| Crystal | Symmetry | Functional | Remark | Average volume per atom [Å3/atom] |
|---|---|---|---|---|
| CrCoPd6 | P4/mmm | DFT-PBEsol | not the ground state | 14.0 |